Calculations on AlN$_{3}$Sc$_{4}$ in P6$_{3}$/mmc, No. 194 (wavelength: 450, thickness: 10) with r2SCAN, for the best-conducting or the mean polarisation (remark: above a zero of ε1 at 2.12 eV that is too damped to count) yield a lowest plasmon energy ħω_p (highest-conductivity or averaged polarization) of 13.38 eV.